Calculated properties

[PBEsol on r2SCAN+rVV10 geometries] wurtzite-phase bulk Al0.67Sc0.33N, ordered alloy with zigzag chains of the rarer cation, at +2% biaxial strain in its (0001) plane (remark: not checked against measurements): optical permittivity normal to (0001) = 5.82